Calculated properties

We ran CCSD(T)//ωB97X-D3(BJ) on the metathesis reaction BBr3 + SiH2I2 → BBr2I + SiH2BrI in the gas phase (remark: not checked against measurements) and found that its 298 K reaction enthalpy is 4.4 kJ/mol.

We ran HSE06 on Ti on Al's site in MgAl2O4 spinel [Fd-3m] (with the pure elements as reservoirs) (remark: a hybrid suits this metal reservoir poorly; not checked against measurements) and found that its defect formation energy at mid-gap is 0.20 eV, its preferred defect charge q with the electron chemical potential at mid-gap is 1 e, its formation energy (charge +1, Fermi level at VBM) is -3.39 eV, its formation energy (charge 0, Fermi level at VBM) is 0.59 eV and its formation energy (charge -1, Fermi level at VBM) is 6.78 eV.

We ran r2SCAN on an O atom (neighbours Ga at 1.84 Å (which has 4 O), Ga at 1.86 Å (5 O), Zn at 1.95 Å (3 O); 3.84 Å from the defect) at an O vacancy holding one H (charge 0; as H on metal; the missing O was bonded to 1 Ga and 2 Zn; nearest metals Ga at 1.7 Å, Zn at 2.0 Å, Zn at 2.1 Å, Ga at 2.9 Å and Zn at 3.3 Å) in a-Ga-Zn-O (cation ratio Ga:Zn = 1:1) (remark: a learned potential made the glass; it may ionize in a larger cell; this form is never the stable one in HSE06) and found that its site-projected s spin magnetisation (PAW sphere) is 0.005 electrons and its l = 1 projected spin population in the atom's PAW augmentation sphere is 0.031 electrons.

When an O atom (bonded to H and C) of intact adsorbed HCOOH on clean Cu2O(111) (adsorbate coverage of 0.81 per nm²) is calculated with PBEsol ΔSCF on r²SCAN+rVV10 geometries (remark: its lab check passed, but had no case like this; another termination may be more stable; the surface is metastable, as it has a lower form; partly dissociated, with a bond stretched by over 18%; includes a rearrangement of the slab; less sure, as electrons probably drifted into a level that the hole pulls down), the O 1s BE (vs. E_vac of the adsorbate-free surface, one-point calibration to experiment) is 537.93 eV and the O 1s chemical shift referenced to the substrate's own O 1s line is 1.92 eV.